Formula & Space group & Case & Functional & Mean transverse strain [%] \\
\hline
PbSi2C2Sn & P3m1 & -3.6% uniaxial strain along [0001] & rev-vdW-DF2 & 0.169 \\